compound & space group & system & theory & remark & result \\
\hline
cubic Cu & Fm-3m, #225 & (111) cleavage through a layer of substitutional Bi on Cu sites, 2.01 Bi per nm² or 1 per 9 primitive cells of the plane, neutral cell, cut between atomic planes 2.06 Å apart & PBEsol on rescaled r2SCAN geometries & not checked against measurements & relaxed cleavage energy (sum over both faces) 2.41 J/m² \\
cubic Mo & Im-3m, #229 & (100) cleavage through a layer of substitutional Re on Mo sites, 2.52 Re per nm² or 1 per 4 primitive cells of the plane, neutral cell, cut between atomic planes 1.58 Å apart & r²SCAN & not checked against measurements; r2SCAN probably overstates the clean faces' magnetism & relaxed cleavage energy (sum over both faces) 6.85 J/m² \\
HfO2 & Pca21 & cleavage on the (100) plane, polar orthorhombic structure, axes b < c < a, cut between atomic planes 0.17 Å apart, with O outermost on both sides, reconstructed in a cell of 7.13 × 7.13 Å & r²SCAN & not checked against measurements; may depend on the slab's thickness; not fully relaxed & work of cleavage into two relaxed surfaces with the energetically most favourable structure found at the r2SCAN level 3.38 J/m² \\
hexagonal B2Ti & P6/mmm, #191 & decohesion between adjacent (11-20) planes, AlB2-type structure, cut between atomic planes 1.51 Å apart, with Ti and B outermost on both sides & RPBE on rescaled r2SCAN geometries & not checked against measurements & work of cleavage into two relaxed (1×1) surfaces 7.59 J/m²; unrelaxed work of separation (both surfaces combined) 7.69 J/m²; ideal cleavage strength (rigid separation, estimated at the opening where the r2SCAN stress peaks) 63.6 GPa \\
cubic Rh & Fm-3m, #225 & (111) cleavage through a layer of substitutional Ag on Rh sites, 4.0 Ag per nm² or 1 per 4 primitive cells of the plane, neutral cell, cut between atomic planes 2.19 Å apart & r²SCAN & not checked against measurements; r2SCAN probably overstates the clean faces' magnetism & relaxed cleavage energy (sum over both faces) 3.89 J/m² \\
IrAl & Pm-3m & cleavage on the (111) plane, with a stepped cut in a cell of 4.23 × 7.33 Å & r2SCAN+rVV10 on r2SCAN geometries & not checked against measurements; r2SCAN probably overstates the clean faces' magnetism & work of cleavage into two relaxed surfaces with the energetically most favourable structure found at the r2SCAN level 5.60 J/m² \\
tetragonal AuCu & P4/mmm, #123 & decohesion between adjacent (110) planes, L10 structure, cut between atomic planes 1.42 Å apart, with Cu outermost on one side and Au on the other & r2SCAN+rVV10 on r2SCAN geometries & not checked against measurements & work of cleavage into two relaxed (1×1) surfaces 3.35 J/m²; unrelaxed work of separation (both surfaces combined) 3.57 J/m²; ideal cleavage strength (rigid separation, estimated at the opening where the r2SCAN stress peaks) 19.1 GPa \\
cubic Ir & Fm-3m, #225 & (111) cleavage through a layer of substitutional Ru on Ir sites, 3.91 Ru per nm² or 1 per 4 primitive cells of the plane, neutral cell, cut between atomic planes 2.22 Å apart & r²SCAN & not checked against measurements; may be of another magnetic state & relaxed cleavage energy (sum over both faces) 5.20 J/m² \\
Hf & P63/mmc & cleavage on the (0001) plane, cut between atomic planes 2.52 Å apart & r²SCAN & not checked against measurements; r2SCAN probably overstates the clean faces' magnetism & work of cleavage into two relaxed (1×1) surfaces 3.86 J/m²; unrelaxed work of separation (both surfaces combined) 4.05 J/m²; σ_max of the rigid traction–separation curve 21.5 GPa; critical opening δc at peak cohesive stress 0.8 Å; rigid decohesion energy per bond crossing the cleavage plane 0.74 eV \\
Co & P63/mmc & cleavage on the (01-12) plane, cut between atomic planes 0.97 Å apart & r2SCAN on rescaled PBEsol geometries & not checked against measurements & work of cleavage into two relaxed (1×1) surfaces 5.26 J/m²; unrelaxed work of separation (both surfaces combined) 5.37 J/m²; peak tensile stress in unrelaxed cleavage, approximated by the stress at PBEsol's peak-stress opening 31.7 GPa \\
cubic Fe & Im-3m, #229 & (100) cleavage through a layer of substitutional P on Fe sites, 3.22 P per nm² or 1 per 4 primitive cells of the plane, neutral cell, cut between atomic planes 1.39 Å apart & PBEsol & not checked against measurements & relaxed cleavage energy (sum over both faces) 5.62 J/m² \\
tetragonal NTi2 & P4_2/mnm, #136 & decohesion between adjacent (100) planes, anti-rutile-type structure, with a stepped cut in a cell of 3.02 × 9.87 Å & r2SCAN+rVV10 on r2SCAN geometries & not checked against measurements; r2SCAN probably overstates the clean faces' magnetism & work of cleavage into two relaxed surfaces with the energetically most favourable structure found at the r2SCAN level 6.08 J/m² \\